DFT results

crystal, symmetry, case, theory, remark, top zone-centre optical mode [cm^-1]
K3H2Cl, P-3m1, -, SevenNet-0 (machine-learned potential), without LO-TO splitting, 611
AgIn2, R-3m, -, r2SCAN, without LO-TO splitting, 115
Ga2AlPSb2, P3m1, -, PBEsol, without LO-TO splitting, 351
NbPt, Pmma, +1.6% uniaxial strain along [001], SG4, without LO-TO splitting, 216
Sr2CaIn3Bi6, C2/m, +4.5% shear strain between [001] and [010], PBEsol, without LO-TO splitting, 155
SrPbCl4, P4/mmm, -, LDA, without LO-TO splitting, 217
YAu2In, Fm-3m, keeping the ZrAu2In lattice, HISS, without LO-TO splitting, 188
HfS, I4_1md, "(001) plane strained biaxially by -3%, remaining dimensions unchanged", PBEsol, without LO-TO splitting, 385
LiMgGaO3, Imm2, -, MACE-MPA-0+D3(BJ) (machine-learned potential), without LO-TO splitting, 573
Ba2P, Fm-3m, -, LDA, without LO-TO splitting, 196
ordered ZnSe0.5Te0.5, P3m1, -, PBEsol, without LO-TO splitting, 225
ordered TlGaS1.5Te0.5, P3m1, -, rVV10, without LO-TO splitting, 249
In2Ga3BP6, Pmm2, -, PBEsol, without LO-TO splitting, 602
TaNi6Si4, P-6m2, -, HSE06, without LO-TO splitting, 454
hexagonal InFeO3, P63/mmc, at 6 GPa, PBEsol, not the ground state; doubtful; without LO-TO splitting, 705
HfNbIn, I4mm, -, PBEsol, without LO-TO splitting, 181
KTaF6, Fm-3m, -, PET-MAD-S 1.6 (machine-learned potential), without LO-TO splitting, 683
VB3, R-3m, keeping the WB3 lattice, PBEsol, without LO-TO splitting, 909
Pd3Zn, Pm-3m, -0.75% biaxial strain in the (001) plane, PBEsol, without LO-TO splitting, 233
AgAuIn2S4, I-4, -, r2SCAN, without LO-TO splitting, 319
CsSnGaF6, P1, uniaxially strained by -3.6% along [001], CAM-B3LYP, doubtful: this method may have relaxed the cell to another structure than the given one; without LO-TO splitting, 578
TaNb5As2P4, Imm2, "(001) biaxial strain, ε = -3%", PET-OMAD-S (machine-learned potential), without LO-TO splitting, 398
Ba4PoTe3, Pm-3m, "(001) biaxial strain, ε = +0.8%", r2SCAN, without LO-TO splitting, 98
FrK2I2Br, Cm, keeping the FrRb2I2Br lattice, r2SCAN, without LO-TO splitting, 120
ordered Nb0.5Ta0.5Mo2, Cmmm, -, r2SCAN, without LO-TO splitting, 275
ordered In0.75Ga0.25P0.5Sb0.5, R3m, -, SevenNet-0 (machine-learned potential), without LO-TO splitting, 336
Li2CdPbBr6, R3, -, optB88-vdW, without LO-TO splitting, 249
ordered Cd0.5Hg0.5S, R3m, at p = 4.5 GPa, Stillinger-Weber (force field), without LO-TO splitting, 396
Ag3LuBr6, R3, -, r2SCAN, without LO-TO splitting, 172
B2Al2PAs3, Cm, -, PET-OMat-S+D3(BJ) (machine-learned potential), without LO-TO splitting, 651
Zr3AuZn2, P4/mmm, -, r2SCAN, without LO-TO splitting, 184
NaCuC2, P4/mmm, "(110) biaxial strain, ε = -1%", PBEsol, without LO-TO splitting, 2001